DFT results

Q: What does rev-vdW-DF2//r2SCAN+rVV10 give for the reaction O-SiH2(NHtBu)* + H2O2 → O-SiH(NHtBu)(OH)* + H2O (oxidant's insertion; following O-H* + SiH2(NHtBu)2 → O-SiH2(NHtBu)* + tBuNH2; the grafted Si is bonded to one O of the surface) on α-cristobalite SiO2(101) with 4.9 single silanols per nm² (1.63 nm² cell) (remark: not checked against measurements)?
A: The adsorption energy before reaction (negative if bound) is -0.73 eV, the reaction energy (from the separated reactants to the separated products) is -4.48 eV, the reaction energy (from the separated reactants to the separated products, at the best site found) is -4.66 eV, the reaction energy (from the separated reactants to the adsorbed products, before desorption) is -5.22 eV and the desorption energy of the gaseous product is 0.73 eV.